Simulation summary

When NaH4BO4 (P21/c) (at 1 GPa) is calculated with PBE+D3(BJ), the maximum first-shell Na–neighbour separation r_max is 2.470 angstrom and the volume change is -2.976 %.